Calculated properties

PBE+D3(BJ) predicts that PbSiP2 [P3m1] (+1.6% biaxial strain in the (0001) plane) has an energy relative to the unstrained structure of 5.015 meV per atom and an avg. in-plane stress (+ = tension) of 1.949 GPa. PBEsol predicts that anatase hafnium(IV) oxide [I41/amd] (+1.2% shear strain between [110] and [001]) has an energy relative to the unstrained structure of 0.171 meV per atom and a σ_shear of 0.319 GPa. PET-MAD-S 1.6 (machine-learned potential) gives HfZrO4 [Cmmm] (+3% uniaxial strain along [100]) an energy relative to the unstrained structure of 13.04 meV per atom and a stress along the uniaxial loading direction (positive for tension) of 10.76 GPa. PBEsol predicts that a freestanding sheet of NbHfSe4 (-0.5% uniaxial strain in its plane, at right angles to a shortest lattice vector) has an energy relative to the unstrained structure of 0.250 meV per atom and a uniaxial stress (tension positive) of -0.333 N/m. PBE+D3(BJ) predicts that TaMo3S6Se2 [Pm] (-2% biaxial strain in the (001) plane) has an energy relative to the unstrained structure of 12.06 meV per atom and an avg. in-plane stress (+ = tension) of -5.475 GPa. PBE+D3 gives a sheet of GeSe2 (+3.2% biaxial strain in its plane) an energy relative to the unstrained structure of 19.59 meV per atom and an average in-plane stress (tensile positive) of 2.485 N/m. PBEsol predicts that vacancy-ordered double perovskite rubidium hexaiodopalladate(IV) (+3% uniaxial strain along [111], other dimensions held) has an energy relative to the unstrained structure of 2.367 meV per atom and a stress along the uniaxial loading direction (positive for tension) of 0.634 GPa. PBEsol gives SnSi5Ge6 [Pmm2] (-1.5% uniaxial strain along [010]) an energy relative to the unstrained structure of 2.111 meV per atom and a stress along the uniaxial loading direction (positive for tension) of -2.018 GPa. MACE-MPA-0 (machine-learned potential) gives Mo2Hf2CN [Cmmm] (+1% biaxial strain in the (010) plane) an energy relative to the unstrained structure of 3.610 meV per atom and an avg. in-plane stress (+ = tension) of 4.024 GPa. r²SCAN predicts that Si3Ge2Sn [Imm2] (+2.4% biaxial strain in the (001) plane, other dimensions held) has an energy relative to the unstrained structure of 13.73 meV per atom and an avg. in-plane stress (+ = tension) of 3.867 GPa. BLYP gives AlAg2Li [P4/mmm] (+1.5% biaxial strain in the (001) plane) (remark: doubtful) an energy relative to the unstrained structure of 1.703 meV per atom. Tersoff (force field) gives SiGe [P-6m2] (-0.8% biaxial strain in the (0001) plane) an energy relative to the unstrained structure of 1.731 meV per atom and an avg. in-plane stress (+ = tension) of -1.647 GPa.